{"compound": "trigonal BaLa2Se3", "space_group": "P-3m1, no. 164", "system": "neutral Se vacancy (next to 3 Ba and 3 La), 24-atom cell, from the pure elements", "method": "r2SCAN", "formation energy [eV]": 5.11}
{"compound": "monoclinic InAl3N3P", "space_group": "Pm, no. 6", "system": "neutral P vacancy, 32-atom cell, from the pure elements", "method": "PBEsol", "formation energy [eV]": 2.50}
{"compound": "Li2PbSnS2Se2", "space_group": "C2", "system": "neutral H interstitial, 32-atom cell, from the pure elements", "method": "r2SCAN+rVV10", "formation energy [eV]": 1.57}
{"compound": "Ca4CuGa", "space_group": "I422", "system": "neutral O interstitial, 24-atom cell, from the pure elements", "method": "AM05", "remark": "doubtful: it includes the strain energy of another functional's geometry", "formation energy [eV]": -5.14}
{"compound": "triclinic Cd4Sn5GeO16", "space_group": "P-1, no. 2", "system": "neutral O vacancy (site 4 of 8), 52-atom cell, from the pure elements", "method": "HSE06", "formation energy [eV]": 3.37}
{"compound": "monoclinic cesium uranyl tetrachloride (Cs2UO2Cl4)", "space_group": "C2/m, no. 12", "system": "neutral O vacancy, 36-atom cell, from the pure elements", "method": "SevenNet-l3i5+D3(BJ) (machine-learned potential)", "formation energy [eV]": 3.63}
{"compound": "YGa4Al", "space_group": "Pmma", "system": "neutral Al-on-Ga antisite (next to 1 Al, 8 Ga and 3 Y), 48-atom cell, from the pure elements", "method": "r2SCAN", "remark": "doubtful: it includes the strain energy of another functional's geometry", "formation energy [eV]": 0.08}
{"compound": "Sb4STe5", "system": "neutral Sb-on-Te antisite (site 2 of 3) in a sheet, 40-atom cell, from the pure elements", "method": "PET-MAD-S 1.6 (machine-learned potential)", "formation energy [eV]": 0.39}